| compound | space group | theory | ΔH_f [eV per atom] |
|---|---|---|---|
| ordered YPt2Sn0.5Si1.5 | P-4m2 | DFT-r2SCAN | -1.05 |
| AgBiSn2Se4 | P2/m | r2SCAN+rVV10 | -0.36 |
| Y6S5 | C2/m | DFT-r2SCAN | -2.07 |
| SrRh2SiAs | I4mm | DFT-r2SCAN | -0.94 |
| Ag2Cr3NbS8 | C2 | DFT-r2SCAN | -0.87 |
| Li2YPO | P4/mmm | DFT-r2SCAN | -1.94 |